DFT results

r2SCAN+rVV10 gives CsPmIn2Br6 (space group No. 146) (remark: 4f levels left out) an energy above hull of 76 meV/atom and a density of 4.25 g/cm³.
DFT (r2SCAN) predicts that Mg2TaPt3Sb3 (space group No. 9) has a mean Bader basin volume (Mg) of 6.0 Å³, a mean Bader basin volume (Ta) of 15.3 Å³, a mean Bader basin volume (Pt) of 27.2 Å³ and a mean Bader basin volume (Sb) of 25.8 Å³.
r2SCAN+rVV10 predicts that InCrSe3 (space group No. 62) has a largest spin moment within a sphere of 2.94 μB, a mean spin splitting in the top 1 eV of filled states of 0.020 eV, a mean spin splitting in the bottom 1 eV of empty states of 0.009 eV and a best other order less best altermagnet of 2.1 meV per magnetic atom.
r2SCAN+rVV10 predicts that Ba4ZrSe6 (space group No. 167) has a volume of 31.6 Å³ per atom.
DFT (r2SCAN) predicts that BaUO2(PO4)F (space group No. 14) has a field gradient Vzz (Ba) of 10.0 ×10²¹ V/m², a field gradient's asymmetry (Ba) of 0.68, a quadrupole coupling size (Ba) of 57.1 MHz, a highest NQR line (Ba) of 30.7 MHz, a field gradient Vzz (U) of 96.8 ×10²¹ V/m² and a field gradient's asymmetry (U) of 0.32.
DFT (r2SCAN) gives Ba2YV3O11 (space group No. 14) a mean electron effective mass of 6.60 electron masses.
r2SCAN+U predicts that FeV(PO4)2 (space group P1) has a magnetisation of 0.082 T.
r2SCAN+rVV10 predicts that La6Co2N (space group C2/m) has an elastic constant (C44) of 6.0 GPa, an elastic constant (C55) of 16.8 GPa, an elastic constant (C66) of 8.3 GPa, an elastic constant (C15) of 6.8 GPa, an elastic constant (C25) of 7.7 GPa and an elastic constant (C35) of 16.2 GPa.
DFT (r2SCAN) gives Nb2PdS5 (space group No. 12) an electrons per atom (filled shells, Pd 4d) of 8.9, a band centre from the Fermi level (filled shells, Pd 4d) of -3.11 eV, an electrons per atom (filled shells, Nb 4d) of 4.0, an electrons per atom (filled shells, S 3p) of 4.4 and a band centre from the Fermi level (filled shells, S 3p) of -3.47 eV.
r2SCAN+rVV10 predicts that SnC5ONH4SCl (space group P-1) has an electron mass (at 3° from [01−1]) of 3.0 m_e, an electron mass (at 17° from a) of 5.5 m_e and an electron mass (at 7° from [1−1−1]) of 12 m_e.
r2SCAN+rVV10 gives Y6GeTe3Se2 (space group C2/m) a theoretical band gap with spin-orbit coupling of 0.00 eV.
r2SCAN+rVV10 predicts that NH4NaS (space group No. 166) has an electron density of states mass of 0.36 m_e, an effective density of conduction states at 300 K of 5.5e+18 per cm³, a distance to the next conduction band of 1.96 eV, a hole mass of 4.3 m_e, a hole density of states mass of 10 m_e and an effective density of valence states at 300 K of 8e+20 per cm³.